{"compound": "Ag", "space_group": "Fm-3m", "system": "free-standing 1.03 nm diameter [110] nanowire, 14 atoms per repeat, 300 K, current along the wire", "method": "PBEsol + non-self-consistent spin-orbit coupling on rescaled r2SCAN geometries", "remark": "not checked against measurements", "ballistic conductance for a Fermi level shift of -0.2 eV [G₀]": 9.85, "ballistic conductance for a Fermi level shift of -0.1 eV [G₀]": 9.95, "ballistic conductance for a Fermi level shift of +0.1 eV [G₀]": 9.91, "ballistic conductance for a Fermi level shift of +0.2 eV [G₀]": 10.2}